Computed values

At the GW (G0W0@r2SCAN) level, Na$_8$O$_{10}$P$_2$ (P-1) (start: r²SCAN) shows a theoretical electronic band gap of 6.65 eV. At the DFT-r2SCAN level, Lu$_2$LiCsO$_4$ (R3m) shows a theoretical electronic band gap of 2.96 eV. At the DFT-r2SCAN level, SrSi2O5 (Pmn21) shows a theoretical electronic band gap of 5.45 eV. At the DFT-r2SCAN level, Hf$_{11}$GaN$_{12}$ (P-3m1) shows a theoretical electronic band gap of 0.00 eV. According to DFT-r2SCAN, Ca4SiP4 (P-43n) has a theoretical electronic band gap of 1.51 eV. According to DFT-HSE06, KCaP (P4/nmm) has a theoretical electronic band gap of 2.48 eV. According to DFT-r2SCAN, layered perovskite Ti$_3$La$_2$Na$_2$O$_{10}$ has a theoretical electronic band gap of 2.59 eV. Measurements on it find a band gap of 3.5 eV (powder). According to DFT-HSE06, GaBaCsTe$_3$ (Cmcm) has a theoretical electronic band gap of 1.28 eV. According to HSE06+D3, BiSbBr6 (R3) has a theoretical electronic band gap of 3.13 eV. At the DD-r2SCANH with spin-orbit coupling level, AgRb$_2$Cl$_3$ (Pnma) shows a theoretical electronic band gap of 6.45 eV. At the DFT-HSE06 level, NaSbClF$_5$ (P1) shows a theoretical electronic band gap of 5.51 eV. At the DFT-r2SCAN level, CuSe (P-3m1) shows a theoretical electronic band gap of 0.00 eV. According to DFT-HSE06, α-NaOH has a theoretical electronic band gap of 4.95 eV. According to r2SCAN+U, orthorhombic MnNaO$_2$ has a theoretical electronic band gap of 2.03 eV. According to GW (G0W0@r2SCAN), SnCs$_2$Br$_2$Cl$_4$ (I4/mmm) (start: r²SCAN) has a theoretical electronic band gap of 4.58 eV. At the DFT-r2SCAN level, Pt$_{11}$Ti$_3$H$_2$ (C222) shows a theoretical electronic band gap of 0.00 eV.